Computed values

When the recoil ejection of Mo from the surface of initially clean Mo(110) surface with N at a coverage of 1.2 × 10¹⁴ cm⁻² (kick along the outward normal to the Mo atom, which has 10 Mo-Mo and 1 Mo-N bonds to the surface and lies 1.10 Å below the highest atom, 0.84 nm² cell at 0 K, one trajectory after a recoil of 9.643 eV) is calculated with r2SCAN molecular dynamics, the molybdenum height increase Δh at 13.41 fs is 0.58 Å, the molybdenum height increase Δh at 24.42 fs is 1.03 Å, the molybdenum height increase Δh at 38.48 fs is 1.56 Å, the molybdenum height increase Δh at 51.09 fs is 2.01 Å, the molybdenum height increase Δh at 67.62 fs is 2.54 Å and the molybdenum height increase Δh at 87.27 fs is 3.07 Å.